Simulation summary

| formula | symmetry | system | functional | remark | calculated band gap [eV] |
|---|---|---|---|---|---|
| Cs2NiCl5 | P4/mmm | - | HISS | - | 2.20 |
| SrLaVO4 | Cmmm | - | HISS | doubtful: the cells may be in different spin or electronic states, so their differences needn't come from the stated change | 3.01 |
| Ca6Cd2N | Fm-3m | biaxial ε_∥ = +1%, (111) plane | LDA (VWN) | - | 0.00 |
| RbAg3Br6 | Cmmm | on the lattice of RbAg3Cl6 | r2SCAN | - | 0.00 |
| Sn6CO2 | P-31m | - | PBEsol | - | 0.00 |
| Hf2MnAu9 | P4/mmm | - | PBEsol+DMFT | - | 0.00 |
| YCuP2Se6 | P-31c | - | B3LYP | - | 2.28 |
| PdAuSb2 | P-3m1 | external pressure of 2 GPa | WC | - | 0.00 |